HfSn2O6 [Pnnm, #58]
functional: DFT-PBEsol
heat of formation: -2.32 eV per atom

Cu2InSe3 [Cc], (010) surface
functional: r2SCAN+rVV10
specific surface energy: 0.59 J/m2

Zr10Ga3Bi3 [P-62m, #189]
functional: DFT-r2SCAN
theoretical bandgap energy: 0.00 eV

Dy2AuZn16(01-11) surface [R3m, #160]
functional: DFT-r2SCAN
specific surface energy: 1.25 J/m2

LaPdI [P-3m1, #164]
functional: r2SCAN+rVV10
calculated density: 6.36 g/cm³
formation energy ΔEcp relative to the most competing phases: 19 meV atom⁻¹
E_coh: 4.62 eV per atom

Cu3Sn [P6_3/mmc, #194]
functional: r2SCAN+rVV10
crystal elongation from the Wulff construction: 1.1
particle flatness (Wulff model): 1
percentage area of the main crystallographic form in the equilibrium habit: 42 %
average surface energy γ_avg of the Wulff particle: 1.298 J/m2
energy of formation for a particle 5 nanometres in size: 0.147 eV per atom
equilibrium crystal shape (ECS) sphericity Ψ: 0.95

hafnium titanate [P2/c, #13]
functional: r2SCAN+rVV10
average volume per atom: 10.4 A^3/atom

CoCuSb2(10-10) surface [P-3m1, #164]
functional: DFT-r2SCAN
E_vac − EF: 4.61 eV

LuZn3N3 [P6_3/mmc, #194]
functional: DFT-HSE06
theoretical direct band gap: 1.70 eV

Ca3CuAg [P21/m]
functional: DFT-r2SCAN
bulk modulus: 32 GPa

MgHfN2 [I4_1/amd, #141]
functional: DFT-HSE06
theoretical direct band gap: 1.78 eV
theoretical fundamental gap including spin–orbit effects: 1.72 eV

hexagonal ErInO3
functional: r2SCAN+rVV10
average volume per atom: 13.6 A^3/atom

Bi2FeO6 [P321, #150]
functional: r2SCAN+U+rVV10
average volume per atom: 12.8 A^3/atom

germanium diselenide [Fdd2, #43]
functional: HSE06 with spin-orbit coupling
difference between the direct and fundamental band gaps (HSE06+SOC): 0.03 eV
HSE06 band gap reduction due to spin-orbit coupling: 0.06 eV

U3HfN4 [P2/c, #13]
functional: DFT-r2SCAN
shear modulus G: 88 GPa
Young's modulus of elasticity: 229 GPa

bct triiron boride
functional: DFT-r2SCAN
average volume per atom: 9.8 A^3/atom

silicon monotelluride [Cmc2_1, #36]
functional: G0W0 with spin-orbit coupling
theoretical bandgap energy: 1.17 eV
experiment: SiTe (amorphous): optical gap 1.24 eV (mobility edge to mobility edge transition, pump-probe reflectivity)

BeSnP2 [I-42d]
functional: the study of doping limits (r2SCAN, against HSE06's band edges)
n-type doping limit (E_CBM − EF): -0.018 eV
p-type Fermi-level pinning energy above the valence-band maximum: -0.07 eV

AgCuZnGeTe4(110) surface [I-4, #82]
functional: r2SCAN+rVV10
specific surface energy: 0.49 J/m2

Na2AgP [Cmcm, #63]
functional: r2SCAN+rVV10
bulk modulus: 37 GPa

Mg3ZnSe4 [P-43m, #215], start: r²SCAN
functional: GW (G0W0 from r2SCAN)
theoretical bandgap energy: 4.00 eV

monoclinic strontium zinc tungstate(100) surface
functional: DFT-r2SCAN
remark: perhaps lowered by a distortion
specific surface energy: 1.07 J/m2

SrBe(PO4)F [P2_1/c, #14]
functional: r2SCAN+rVV10
average volume per atom: 11.9 A^3/atom

Hg4TeS3 [Pmn2_1, #31], neutral S vacancy
functional: DFT-r2SCAN
change in net magnetic moment per vacancy: 0.00 μ_B